With DFT (PBEsol), we obtain for interstitial C at the asymmetric 53° (12 -10 -2 3)/(-4 -6 10 13) grain boundary in hcp Ru (MLIP stability rank 117/123 (rank 1 most stable), solute coverage 0.77 atoms/nm²) (remark: not checked against measurements) an E_seg relative to the most stable site in bulk Ru (negative if bound) of 0.73 eV.